We ran r2SCAN meta-GGA on Hg19Rb5 in I4/m and found that its Hg–Hg nearest-neighbor distance is 2.99 Å and its first-neighbor distance r(Rb–Hg) is 3.68 Å.
We ran r2SCAN+rVV10 on Np2Rb2S5 in Cmce and found that its first-neighbor distance r(Np–S) is 2.70 Å and its first-neighbor distance r(Rb–S) is 3.28 Å.
We ran r2SCAN meta-GGA on P3PtSr2 in Fmmm and found that its P–P nearest-neighbor distance is 2.19 Å, its first-neighbor distance r(Pt–P) is 2.30 Å and its first-neighbor distance r(Sr–P) is 2.99 Å.
We ran r2SCAN+rVV10 on CaHfRb2Te4 in P2/m and found that its first-neighbor distance r(Hf–Te) is 2.89 Å, its first-neighbor distance r(Ca–Te) is 3.13 Å and its first-neighbor distance r(Rb–Te) is 3.51 Å.
When NbS3 (niobium trisulfide) in P21/c is calculated with r2SCAN+rVV10, the S–S nearest-neighbor distance is 2.01 Å and the first-neighbor distance r(Nb–S) is 2.45 Å.
We ran r2SCAN meta-GGA on S4Y2Yb in I-42d and found that its first-neighbor distance r(Y–S) is 2.74 Å and its first-neighbor distance r(Yb–S) is 2.78 Å.
When AmO6Ra2W in Fm-3m is calculated with r2SCAN+U, the first-neighbor distance r(W–O) is 1.96 Å, the first-neighbor distance r(Am–O) is 2.36 Å and the first-neighbor distance r(Ra–O) is 3.06 Å.
We ran r2SCAN meta-GGA on La3Fe2Ga3 in C2/m and found that its Fe–Fe nearest-neighbor distance is 2.45 Å, its first-neighbor distance r(Fe–Ga) is 2.49 Å, its first-neighbor distance r(La–Fe) is 2.75 Å and its first-neighbor distance r(La–Ga) is 3.19 Å.
We ran r2SCAN meta-GGA on BaCs2Nb2O7 in C2/m and found that its first-neighbor distance r(Nb–O) is 1.84 Å, its first-neighbor distance r(Ba–O) is 2.84 Å and its first-neighbor distance r(Cs–O) is 2.91 Å.
When CoNi3Sc4 in P4/mmm is calculated with r2SCAN meta-GGA, the first-neighbor distance r(Sc–Ni) is 2.71 Å and the first-neighbor distance r(Sc–Co) is 2.72 Å.
When SrZnSnSe4 in Ama2 is calculated with r2SCAN+rVV10, the first-neighbor distance r(Zn–Se) is 2.39 Å, the first-neighbor distance r(Sn–Se) is 2.49 Å and the first-neighbor distance r(Sr–Se) is 3.21 Å.
We ran r2SCAN+U on GaVF3 in Pm-3m and found that its first-neighbor distance r(V–F) is 2.06 Å and its first-neighbor distance r(Ga–F) is 2.92 Å.
When MnPdZr4 in P4/mcc is calculated with r2SCAN meta-GGA, the Mn–Mn nearest-neighbor distance is 2.68 Å, the Pd–Pd nearest-neighbor distance is 2.68 Å and the first-neighbor distance r(Zr–Mn) is 2.83 Å.
When CdH6IrNa in F-43m is calculated with r2SCAN meta-GGA, the first-neighbor distance r(Ir–H) is 1.66 Å, the first-neighbor distance r(Cd–H) is 2.46 Å and the first-neighbor distance r(Na–H) is 2.46 Å.
We ran r2SCAN+U on Ca6Fe7V3O24 in I-43d and found that its first-neighbor distance r(V–O) is 1.72 Å, its first-neighbor distance r(Fe–O) is 1.87 Å and its first-neighbor distance r(Ca–O) is 2.36 Å.
When Ni6TaZr in P-6m2 is calculated with r2SCAN meta-GGA, the Ni–Ni nearest-neighbor distance is 2.44 Å, the first-neighbor distance r(Ta–Ni) is 2.58 Å and the first-neighbor distance r(Zr–Ni) is 2.58 Å.
We ran r2SCAN meta-GGA on HfIn2MgO6 in R3 and found that its first-neighbor distance r(Hf–O) is 2.04 Å, its first-neighbor distance r(Mg–O) is 2.07 Å and its first-neighbor distance r(In–O) is 2.11 Å.
We ran r2SCAN meta-GGA on Ca2Ge3HfPt4 in P-4m2 and found that its first-neighbor distance r(Pt–Ge) is 2.45 Å, its first-neighbor distance r(Hf–Pt) is 2.66 Å and its first-neighbor distance r(Ca–Ge) is 3.13 Å.
When F6KRb2 in Pm is calculated with r2SCAN meta-GGA, the F–F nearest-neighbor distance is 1.96 Å, the first-neighbor distance r(K–F) is 2.72 Å and the first-neighbor distance r(Rb–F) is 2.83 Å.
We ran r2SCAN+rVV10 on Bi2O3 (bismuth oxide) in Pbcn and found that its first-neighbor distance r(Bi–O) is 2.16 Å.
We ran r2SCAN+rVV10 on Ba2MnHfTe5 in Cmc21 and found that its first-neighbor distance r(Mn–Te) is 2.64 Å, its first-neighbor distance r(Hf–Te) is 2.85 Å and its first-neighbor distance r(Ba–Te) is 3.38 Å.
When BaCsPTe4 in P21/m is calculated with r2SCAN+rVV10, the first-neighbor distance r(P–Te) is 2.43 Å, the first-neighbor distance r(Ba–Te) is 3.46 Å and the first-neighbor distance r(Cs–Te) is 3.89 Å.
When Ag3As2Na3 in R-3m is calculated with r2SCAN meta-GGA, the first-neighbor distance r(Ag–As) is 2.56 Å and the first-neighbor distance r(Na–As) is 2.94 Å.
We ran r2SCAN meta-GGA on Al3CuGe2Tb3 in P-62m and found that its first-neighbor distance r(Cu–Al) is 2.64 Å, its first-neighbor distance r(Al–Ge) is 2.76 Å and its first-neighbor distance r(Tb–Cu) is 2.81 Å.
When C6H6NO5P in Fdd2 is calculated with r2SCAN+rVV10, the first-neighbor distance r(H–O) is 1.02 Å, the first-neighbor distance r(H–N) is 1.06 Å, the first-neighbor distance r(C–H) is 1.08 Å, the first-neighbor distance r(C–O) is 1.22 Å, the C–C nearest-neighbor distance is 1.38 Å and the first-neighbor distance r(P–O) is 1.49 Å.
When Zr2PdPtAl2 in P-6m2 is calculated with r2SCAN meta-GGA, the first-neighbor distance r(Pd–Al) is 2.62 Å, the first-neighbor distance r(Pt–Al) is 2.62 Å and the Zr–Zr nearest-neighbor distance is 2.88 Å.
When In3Mg3Zr2 in Pmmm is calculated with r2SCAN meta-GGA, the first-neighbor distance r(Zr–In) is 3.07 Å, the Mg–Mg nearest-neighbor distance is 3.08 Å and the first-neighbor distance r(Mg–In) is 3.09 Å.
We ran r2SCAN meta-GGA on Ca3C3S in P1 and found that its C–C nearest-neighbor distance is 1.32 Å, its first-neighbor distance r(Ca–C) is 2.49 Å and its first-neighbor distance r(Ca–S) is 2.75 Å.
We ran r2SCAN meta-GGA on Al17Mo4 in C2/c and found that its Al–Al nearest-neighbor distance is 2.58 Å and its first-neighbor distance r(Mo–Al) is 2.62 Å.
When C4H12N2O10P2V2 in P21/c is calculated with r2SCAN+U+rVV10, the first-neighbor distance r(N–H) is 1.03 Å, the first-neighbor distance r(H–C) is 1.08 Å, the first-neighbor distance r(P–O) is 1.53 Å and the first-neighbor distance r(V–O) is 1.60 Å.
When Ca4F12K3 in Im-3 is calculated with r2SCAN meta-GGA, the first-neighbor distance r(Ca–F) is 2.24 Å and the first-neighbor distance r(K–F) is 2.70 Å.
We ran r2SCAN meta-GGA on Ca4Cu5P6 in Cmcm and found that its P–P nearest-neighbor distance is 2.22 Å, its first-neighbor distance r(Cu–P) is 2.26 Å and its first-neighbor distance r(Ca–P) is 2.86 Å.